Simulation summary

## PbCd3SSeTe2 [Fmmm]
PET-OMAD-S (machine-learned potential) results
highest phonon frequency at q = 0 for the cell used in the calculation: 198.7 cm^-1

## D019 Ti3Sn [P63/mmc], Mg substituting for Sn, 1 in 6
HSE06 hybrid DFT results
density of states within about 0.4 eV of the Fermi energy: 0.688 states/eV per atom

## SnLaMg [Fmmm]
HSE06 hybrid DFT results
calculated electronic band gap: 0.00 eV

## Cu11Sb3 [Pm]
r2SCAN meta-GGA results
density of states within about 0.4 eV of the Fermi energy: 0.227 states/eV per atom

## SnNiPdTi (110) [F-43m], 4.4 Å thick film
DFT (PBEsol) results
calculated electronic band gap: 0.00 eV

## MnTiTe4 [P-3m1], P substituting for Te (next to 3 Ti), 1/16 substitution
PBEsol+DMFT results
maximum PM-phase persistent d-shell moment: 3.119 μ_B
maximum equal-time d-shell moment: 3.348 μ_B

## AgNO3 [R-3c], Cd substituting for Ag, 1/6 substitution
r2SCAN+D4 results
remark: doubtful: it includes the strain energy of another functional's geometry
substitutional energy: -0.64 eV

## Al4IrEuSi2 [P4/mmm], Ni substituting for Ir, 1/4 substitution
MACE-MPA-0 (machine-learned potential) results
substitutional energy: 1.12 eV

## InGa4AsSb4 [Cm], (010) surface, 6.5 Å film
r2SCAN meta-GGA results
specific surface energy: 0.55 J m⁻²

## GaZr3N [Cmcm], H substituting for N, 1/6 substitution
DFT (PBEsol) results
substitutional energy: 3.88 eV

## Al4Co2Sc3 [P-6]
LDA (VWN) results
density of states within about 0.4 eV of the Fermi energy: 0.636 states/eV per atom
spin polarization P close to the Fermi level: -4.86 %
largest on-site spin moment: 0.304 μ_B

## Pt4Rh4TiSc3Mg4 [P-42m]
PET-OMAD-S (machine-learned potential) results
mean atomic volume: 15.5 Å3/atom